Calculations on B for Si in plane 2 (site 1, with 2 Ge and 2 Si as neighbours) at a contact of amorphous Ti0.50(Si,Ge)0.50 on Si0.5Ge0.5, sample 18 with DFT-r2SCAN yield an extra volume due to the impurity atom of -9.89 Å^3, a residual energy after dopant removal of 0.00027 eV and a magnitude of the volume change remaining once the dopant is removed of 0.17 Å^3.
Calculations on O hopping along O-Si⁴⁺-O in amorphous SiO2, model A (around 49: Si-O-Si 131° and 146°) at -2.2% strain with r2SCAN (VASP, on a learned potential's structure) yield a migration energy of 1.53 eV.